Calculated properties

| crystal | theory | remark | result |
|---|---|---|---|
| the gas-phase ligand exchange ScCl3 + SiH2I2 → ScCl2I + SiH2ClI | ωB97X-D3(BJ) | - | distance between the newly bonded Sc and I atoms in the first product 2.61 angstrom; MBO(Sc–I) for the new bond in the first product 1.16; q_Hirshfeld(Sc) in product 1 0.62 e; length of the newly formed Si–Cl bond in the second product 2.04 angstrom; Mayer bond order between the newly bonded Si and Cl atoms in the second product 1.18; net charge on Si in the second product from Hirshfeld population analysis 0.30 e |
| gaseous ScI | PBE0-D3(BJ) | a ground state's spin is unsure | d_Sc-I (central atom-ligand bond) 2.637 angstrom; intrinsic atomic orbital partial charge on the central scandium 0.42 e; net atomic charge of the central scandium atom by Bader partitioning 0.68 e |